Calculated properties

DD-PBE0 on HSE06 geometries predicts that S on Si's site in diamond cubic Si (Fd-3m) (charge +1, spin 1/2, about Td symmetry, nucleus: S with 4 Si at 2.44 Å, part of the defect, 2.44 Å from the atom with the most spin) (remark: the isotropic part lacks core polarization) has an isotropic ³³S hyperfine coupling a of 302 MHz and an axial ³³S hyperfine coupling b (A∥ = a + 2b) of 0.00 MHz.
PBEsol on HSE06 geometries gives Hf on Si's site next to S on O's site in α-quartz SiO2 (P3221) (charge +3, spin 1/2, about C1 symmetry, nucleus: S with 1 O at 1.58 Å and 1 Si at 2.34 Å, part of the defect and with the most spin) (remark: the isotropic part lacks core polarization) an isotropic ³³S hyperfine coupling a of 22.2 MHz and an axial ³³S hyperfine coupling b (A∥ = a + 2b) of 73.5 MHz.
HSE predicts that C on Ge's site next to S on Ge's site in diamond-cubic Ge (Fd-3m) (at the measured lattice, charge +1, spin 1/2, about C3v symmetry, nucleus: S with 3 Ge at 2.40 Å, part of the defect, 3.29 Å from the atom with the most spin) (remark: the isotropic part lacks core polarization) has an isotropic ³³S hyperfine coupling a of 24.6 MHz and an axial ³³S hyperfine coupling b (A∥ = a + 2b) of 1.42 MHz.
PBEsol on HSE06 geometries predicts that the La–S complex (La_Hf–S_O) in monoclinic hafnium(IV) oxide (P21/c) (charge 0, spin 1/2, on the O site with 3 Hf at a mean 2.08 Å, about C1 symmetry, nucleus: S with 2 O at 2.32 to 2.55 Å, 3 Hf at 2.45 to 2.74 Å and 1 La at 2.94 Å, part of the defect and with the most spin) (remark: this charge is never the stable one; the isotropic part lacks core polarization) has an isotropic ³³S hyperfine coupling a of 32.0 MHz and an axial ³³S hyperfine coupling b (A∥ = a + 2b) of 52.4 MHz.
DD-PBE0 on HSE06 geometries predicts that the Cu–S complex (Cu_Zn–S_O) in zinc monoxide (charge 0, spin 1/2, about Cs symmetry, nucleus: S with 1 Cu at 2.22 Å and 3 Zn at 2.25 to 2.26 Å, part of the defect, 2.22 Å from the atom with the most spin) (remark: the isotropic part lacks core polarization) has an isotropic ³³S hyperfine coupling a of 35.6 MHz and an axial ³³S hyperfine coupling b (A∥ = a + 2b) of 12.8 MHz.
HSE predicts that the S–vacancy complex (S_C–v_Si) in 4H-carborundum (P63mc) (4H polytype, charge 0, spin 1, on the hexagonal site of C and the hexagonal site of Si, about Cs symmetry, nucleus: S with 3 Si at 2.16 to 2.17 Å, part of the defect, 3.04 Å from the atom with the most spin) (remark: the isotropic part lacks core polarization) has an isotropic ³³S hyperfine coupling a of -7.93 MHz and an axial ³³S hyperfine coupling b (A∥ = a + 2b) of 0.23 MHz.
HSE gives the S–S complex (S_C–S_C) in cubic diamond (carbon) (charge +1, spin 1/2, about C2h symmetry, nucleus: S with 3 C at 1.67 to 1.73 Å and 1 S at 1.70 Å, part of the defect and with the most spin, mean of 2 alike) (remark: the isotropic part lacks core polarization) an isotropic ³³S hyperfine coupling a of -11.6 MHz and an axial ³³S hyperfine coupling b (A∥ = a + 2b) of 7.93 MHz.
DD-PBE0 on HSE06 geometries gives the Li–S complex (Li_Al–S_N) in aluminium nitride (charge 0, spin 1/2, about Cs symmetry, nucleus: S with 1 Li at 2.17 Å and 3 Al at 2.19 to 2.26 Å, part of the defect, 3.12 Å from the atom with the most spin) (remark: the isotropic part lacks core polarization) an isotropic ³³S hyperfine coupling a of 11.8 MHz and an axial ³³S hyperfine coupling b (A∥ = a + 2b) of 4.66 MHz.